{"compound": "ScZr3Co8", "space_group": "R3m", "method": "LDA", "calculated band gap [eV]": 0.00}
{"compound": "NbCo6Ti5", "space_group": "Cmmm", "system": "at 2 GPa", "method": "PBEsol+DMFT", "calculated band gap [eV]": 0.00}